Calculated properties

According to HSE06, molybdenum at the hafnium position (Mo_Hf) (3-fold site) in Hf4SeS [P-6m2] (1 out of 16) has an electronic density of states near the Fermi level (within about 0.4 eV) of 0.393 states/eV per atom.
According to HISS, Ba2LaTaO6 [R-3] has a calculated max. energy gap near EF of 5.799 eV and a calculated energy of the lowest unoccupied state relative to the highest occupied state of 5.799 eV.
According to PBEsol, CaMgGa2 [Fm-3m] has a Voigt–Reuss–Hill shear modulus of 25.89 GPa, a Hill-averaged Young's modulus of 65.37 GPa, an elastic stiffness constant C11 of 72.77 GPa, an elastic stiffness constant C12 of 32.50 GPa, an elastic stiffness constant C44 of 30.62 GPa and a νH of 0.263.
At the r2SCAN level, a (10-10)-oriented Sc4RhPd2Au surface [R-3m] (film thickness 5.3 Å) shows a work function of 3.4 eV.
According to HSE06, BaAu6Ge [R-3m] has an electronic density of states near the Fermi level (within about 0.2 eV) of 0.285 states/eV per atom.
At the HLE17 level, tellurium at the sulfur position (Te_S) (site 1 of 3) in a sheet of Pt2S3Se (with 8.33% tellurium) (remark: doubtful) shows a CBM depth below vacuum of 5.6 eV.
At the r2SCAN+rVV10 level, MnC6N6H8O2 [C2/m] shows a max. atomic spin moment ms of 4.378 μB.
According to PBEsol, the (001) surface of MoCo8 [I4/mmm] (7.0 Å film) (remark: doubtful) has a γ_surf of 3.1 J m⁻².
At the TM level, a neutral Pt interstitial in Pt5Se8Te2 [P-3m1] (45-atom cell) shows an electronic density of states near the Fermi level (within about 0.4 eV) of 0.321 states/eV per atom.
According to TM, SrAgBi [F-43m] has a calculated electronic band gap of 0.0 eV.
According to LDA, K2AgAuSe2 [Amm2] has an atomic volume of 25 A^3/atom.
According to r2SCAN, a (0001)-oriented La2Pd6B surface [R-3m] (film thickness 10.3 Å) has a γ_surf of 0.9 J m⁻².
At the r2SCAN level, Pd2FePt3Co2Ni2 [I4mm] (remark: doubtful: it includes the strain energy of another functional's geometry) shows an enthalpy of mixing ΔH_mix from the P4mm end members PdFe2CoNi and PdPt2CoNi of 14.27 meV atom⁻¹.
According to HSE06, Sb substituting for P (site 4 of 4) in In7P4As3 [P1] (1 in 8) has a calculated max. energy gap near EF of 0.774 eV and a calculated energy of the lowest unoccupied state relative to the highest occupied state of 0.774 eV.
According to r2SCAN, Zn substituting for Mg (next to 4 Pt and 4 Rh) in Mg3RhPt2 [P-3m1] (1 in 24) has a substitution energy E_sub of 0.3 eV.
According to MACE-MPA-0 (machine-learned potential), germanium at the aluminum position (Ge_Al) in W3Mo3Al2 [R32] (1 out of 8) has a substitution energy E_sub of 0.7 eV.
According to r2SCAN+D3(BJ), a nanosheet of γ-InSe (number of layers: 3) has a cleaving energy of 0.3 J m⁻².
At the HISS level, the (110) surface of NiCuAl2 [Fm-3m] (6.2 Å film) (remark: doubtful) shows a work function of 4.9 eV.
Experimentally, Fe3Si (D0_3, Fm-3m) has a saturation moment per atom of 1.15 μB (polycrystal, 300 K, MPMS magnetometry). At the r2SCAN+SOC level, Fe3Si [P63/mmc] shows a net spin moment of 1.7 μB/atom.
According to r2SCAN, CsVN2 [Fd-3m] has a me* of 0.26 mₑ.
At the PBEsol level, rhenium at the gallium position (Re_Ga) in chalcopyrite CuGaS2 (1 out of 8) shows a calculated energy of the lowest unoccupied state relative to the highest occupied state of 0.202 eV.
According to PBEsol+D3(BJ), a neutral Na-on-Al antisite in Na2H4AlO4Cl [P4/nmm] (48-atom cell, from the pure elements) (remark: doubtful: it includes the strain energy of another functional's geometry) has a ΔEf of 9.0 eV.
At the PBEsol level, a neutral Cs vacancy in Cs2KRhF6 [Fm-3m] (40-atom cell) shows a calculated max. energy gap near EF of 2.131 eV and a calculated energy of the lowest unoccupied state relative to the highest occupied state of 0.000 eV.
At the LDA level, Mg4LaCePtCu [Amm2] shows an electronic density of states near the Fermi level (within about 0.4 eV) of 1.607 states/eV per atom, a spin polarization near the Fermi level of 35.60 %, a max. atomic spin moment ms of 0.566 μB and an enthalpy of mixing ΔH_mix from the Amm2 end members Mg4La2PtCu and Mg4Ce2PtCu of -3.715 meV atom⁻¹.
According to r2SCAN+D3(BJ), arsenic at the sulfur position (As_S) (site 5 of 6) in WVS3Te [P3m1] (1 out of 18) has an electronic density of states near the Fermi level (within about 0.4 eV) of 0.241 states/eV per atom, a spin polarization near the Fermi level of -33.36 %, a total magnetic moment per cell of 4.17 μB and a max. atomic spin moment ms of 0.918 μB.
According to PBEsol, the (100) surface of BeZn3S4 [I-42m] (5.2 Å film) has an E_vac − E_VBM of 6.1 eV.
According to HSEsol, USbSe [P4/nmm] has a calculated electronic band gap of 0.0 eV.
According to PBEsol, a (001)-oriented VPd2NiGe2 surface [P21/m] (film thickness 7.2 Å) has an electronic density of states near the Fermi level (within about 0.2 eV) of 0.689 states/eV per atom, a spin polarization near the Fermi level of 32.43 % and a max. atomic spin moment ms of 1.532 μB.
According to BEEF-vdW, Sc12Ir2TeSe3 [P-6] has an electronic density of states near the Fermi level (within about 0.4 eV) of 1.067 states/eV per atom and an enthalpy of mixing ΔH_mix from the P-62m end members Sc6IrTe2 and Sc6IrSe2 of 4.969 meV atom⁻¹.
At the r2SCAN level, phosphorus at the germanium position (P_Ge) in α-quartz GeO2 (1 out of 9) shows an a-axis length of 4.975 Å, a c of 5.652 Å, a ⟨d⟩ from the doped site to its 4 NNs of 1.545 Å and a ΔV/V (per-atom volumes) of 0.164 %.
At the HSE06 level, sulfur at the oxygen position (S_O) (next to 6 Cd) in Cd4HgO5 [C2/m] (1 out of 15) (remark: doubtful: it includes the strain energy of another functional's geometry) shows a substitution energy E_sub of 1.5 eV.
According to PBEsol, a (010)-oriented RhNi3Si2 surface [Pmc21] (film thickness 6.9 Å) has a γ_surf of 2.4 J m⁻².